TaTiGe (space group I4/mmm) by PET-OMat-S (machine-learned potential) -> lowest zone-centre optic mode frequency (negative when imaginary) 99.87 cm⁻¹
GaBAs2 (space group I-42d), Hg at the Ga position (Hg_Ga), on 1 of 16 sublattice sites by hybrid DFT (HSE06) -> calculated largest gap near EF 1.338 eV, calculated energy gap between occupied and unoccupied states 0.000 eV
Ti2MnFe (space group Fm-3m), neutral Ti vacancy, 32-atom cell, from the pure elements by DFT (PBEsol) -> defect formation enthalpy ΔHf 4.79 eV
5H-AlCaSi, Sn at the Si position (Sn_Si) (site 3 of 3), on 1 of 20 sublattice sites by hybrid DFT (HSE06) -> ΔE_sub 0.20 eV
SrSiV2O8 (10-10) surface (space group P-3), 13.8 Å thick film by HISS -> valence band maximum below the vacuum level 10.06 eV
Cs2GeCl5Br (space group I4mm) by hybrid DFT (HSE06) -> mean atomic volume 33.1 Å³ per atom
BiCu6O8 (space group Fm-3m), neutral C interstitial (C_i), 30-atom simulation cell by DFT (r2SCAN) -> density of states within about 0.4 eV of the Fermi energy 0.469 states/eV per atom
Rb2CdCl2Br2 (space group I4/mmm), neutral Br vacancy, 35-atom cell by DFT (PBEsol) (remark: doubtful) -> total magnetization of the cell 0.500 μ_B, maximum site-projected spin moment 0.088 μ_B
TaTiO4 (space group P2_1/c), neutral Ta-on-Ti antisite (Ta_Ti), vs. pure elements, 36 atoms/cell by SevenNet-l3i5 (machine-learned potential) -> defect formation enthalpy ΔHf 1.51 eV
Pb2U (100) surface (space group Cmmm), 6.7 Å thick film by DFT-LDA -> density of states within about 0.2 eV of the Fermi energy 2.093 states/eV per atom, spin polarization near the Fermi level 15.86 %, maximum site-projected spin moment 1.304 μ_B
Sn4Pb4S2TeSe5 (space group Pm) by DFT (r2SCAN) -> density 6.842 g/cm³, average nearest-neighbor distance 2.886 Å, cell parameter a 7.582 Å, length of lattice vector b 4.306 Å, lattice constant c 14.29 Å, interaxial angle β in the conventional cell 100.5 degrees
nickel molybdate (110) surface (space group Cmcm), 14.1 Å thick film by hybrid DFT (HSE06) -> surface energy σ 2.23 J/m2
Mo5Nb (space group C2/m), Hf at the Nb position (Hf_Nb), on 1 of 6 sublattice sites by hybrid DFT (HSE06) -> density of states within about 0.4 eV of the Fermi energy 0.450 states/eV per atom
Zn2Sc2O5 (space group P-3m1) by DFT (PBEsol) -> ΔEf -2.50 eV per atom
Li2RbSbSe4 (space group I-42m), neutral Sb-site vacancy (V_Sb), vs. pure elements, 64 atoms/cell by PET-OMAD-S (machine-learned potential) (remark: doubtful) -> defect formation enthalpy ΔHf 1.43 eV
tetragonal strontium titanate (space group I4/mcm), Sc at the Ti position (Sc_Ti), on 1 of 8 sublattice sites by DFT (r2SCAN) -> ΔE_sub 1.94 eV